When Y4P4Te3Se [Cm] is calculated with PET-MAD-S 1.6 (machine-learned potential), the atomic volume is 23.9 Å³/atom.

We ran r2SCAN on triclinic ordered Ta₀.₅Nb₀.₅P₂ [P1] and found that its atomic volume is 16.0 Å³/atom.

We ran HISS on Ba4CaZn [P4/mmm] and found that its atomic volume is 52.7 Å³/atom.

We ran HSE06+D3 on monoclinic Sn₂PtS₄Se₂ [Cm] and found that its atomic volume is 23.0 Å³/atom.

When cubic Mg₆GeO₈ [Fm3̄m] is calculated with PBEsol, the atomic volume is 9.9 Å³/atom.

We ran PET-OMat-S (machine-learned potential) on orthorhombic YNi₃AlTl [Imma] and found that its atomic volume is 16.4 Å³/atom.

When hexagonal Mg₄Pt₂GaSi [P6̄m2] is calculated with PBEsol, the atomic volume is 17.2 Å³/atom.

We ran PET-OMat-S (machine-learned potential) on orthorhombic PdNiGeSi [Pmc2₁] and found that its atomic volume is 14.3 Å³/atom.